When CdAl2Se2Te2 (space group #1) is calculated with PET-OMAD-S (machine-learned potential), the bulk modulus is 34 GPa.

When Ti3Sn (space group #221) is calculated with r2SCAN, the bulk modulus is 123 GPa.

In the lab, ZnSe (cubic, F-43m) shows a bulk modulus of 59.5 GPa (single crystal, 298 K, from single-crystal elastic constants at constant E). When wurtzite zinc(II) selenide is calculated with PBEsol, the bulk modulus is 66 GPa.

When half-Heusler yttrium platinum antimonide is calculated with SevenNet-l3i5+D3(BJ) (machine-learned potential), the bulk modulus is 108 GPa.